First-principles data

aqueous-phase [Ru(C2H4NO2)2(OH)(H2O)], octahedral, doublet, ligand bound by 2 amine N and 2 carboxyl O; ligand, in any protonation state: glycinate; B3LYP-D4/C-PCM with no outer waters; shortest distance from Ru to a coordinated carboxyl O atom: 2.010 Å; maximum Ru–O(carboxyl) bond distance: 2.067 Å; shortest amine N–Ru bond: 2.113 Å; maximum Ru–N_amine distance: 2.118 Å; ruthenium–hydroxide bond length: 1.969 Å; Ru–O(H2O) bond length: 2.124 Å